Calculated properties

crystal & space group & system & theory & remark & activation energy of diffusion at a fixed vacancy concentration [eV] \\
\hline
VN & P-6m2 & Ti migration by the vacancy mechanism, on V's site, paired with a vacancy of V & PBEsol on r2SCAN geometries & the same calculation in r2SCAN missed its lab check & 2.37 \\
Ni-Al compound Ni$_{2}$Al$_{3}$ & P-3m1, #164 & K diffusion by exchange with a vacancy, occupying the Ni lattice site, associated with a missing Ni atom & RPBE on r2SCAN geometries & the same calculation in r2SCAN missed its lab check; an upper bound & 0.36 \\
ruthenium silicide RuSi & Pm-3m, #221 & Hf diffusion by exchange with a vacancy, occupying the Si lattice site, associated with a missing Si atom & optB86b-vdW on r2SCAN geometries & the same calculation in r2SCAN missed its lab check & 3.49 \\
TiSi2 & Cmcm & Os migration by the vacancy mechanism, on Ti's site, paired with a vacancy of Ti, axes a < c < b & DFT-r2SCAN & this method missed its lab check; an upper bound & 4.14 \\
MoP & P-6m2 & Zr migration by the vacancy mechanism, on Mo's site, paired with a vacancy of Mo & optB86b-vdW on r2SCAN geometries & the same calculation in r2SCAN missed its lab check; a structure wasn't relaxed in its final electronic state & 3.94 \\
molybdenum carbide MoC & P-6m2, #187 & Fe diffusion by exchange with a vacancy, occupying the Mo lattice site, associated with a missing Mo atom & RPBE on r2SCAN geometries & the same calculation in r2SCAN missed its lab check & 2.79 \\
ZrC & Fm-3m & Ni migration by the vacancy mechanism, on C's site, paired with a vacancy of C & PBEsol on r2SCAN geometries & the same calculation in r2SCAN missed its lab check & 2.42 \\
Ru-Al compound Ru$_{2}$Al$_{3}$ & I4/mmm, #139 & Cr diffusion by exchange with a vacancy, occupying the Ru lattice site, associated with a missing Ru atom & PBEsol on r2SCAN geometries & the same calculation in r2SCAN missed its lab check; an upper bound & 3.09 \\